DFT results

1. metallic silver (Ag) [Fm-3m], isolated [100] nanowire with a diameter of 0.87 nm, made, 14 atoms per period: PBEsol on rescaled r2SCAN geometries density of states at the Fermi level 0.442 states/(eV atom)
2. amorphous Ga-Zn oxide (Ga:Zn = 1:2), Ga atom (neighbours O at 1.79, 1.83 and 1.84 Å; nearest metal Ga at 2.88 Å; 1.75 Å from the defect) at an O vacancy (charge +1; the missing O was bonded to 2 Ga and 1 Zn; nearest metals Ga at 1.7 Å, Ga at 1.7 Å, Zn at 2.2 Å, Zn at 2.7 Å and Zn at 3.6 Å): LAK on r2SCAN geometries (remark: not checked against measurements; a learned potential made the glass; the isotropic part lacks core polarization; this form is never the stable one in HSE06) isotropic hyperfine parameter for ⁶⁹Ga 339 MHz, principal value of A(⁶⁹Ga) with the smallest magnitude 290 MHz, intermediate-magnitude principal value of the ⁶⁹Ga hyperfine tensor 291 MHz, principal value of A(⁶⁹Ga) with the largest magnitude 434 MHz
3. an antiparallel bilayer of SnS2 on HfS2 in AbC BaC stacking, sites lettered from the bottom, anions in capitals, strained to a common lattice: optB86b-vdW (remark: not checked against measurements; sensitive to the choice of valence shells) relative stacking energy (AbC AcB set to zero) 10.93 meV per unit cell, interlayer gap Δz between the interfacial atomic planes 3.048 angstrom
4. methylated a-SiO2 (SiOCH model) with 2.8 Si-CH3 and 1.4 OH per nm², reaction O-H* + Hf(MeCp)2Me2 → O-Hf(MeCp)2Me* + CH4 (Hf(MeCp)2Me2 = dimethylbis(methylcyclopentadienyl)hafnium), lateral cell area: 1.45 nm²: r2SCAN+rVV10 (remark: not checked against measurements; one patch of a glass that a learned potential made; the slab may have a lower form) adsorbed-product state energy with respect to the isolated reactants -2.78 eV, energy of the separated products relative to the separated reactants -2.62 eV, reaction energy for desorption of the gaseous product 0.15 eV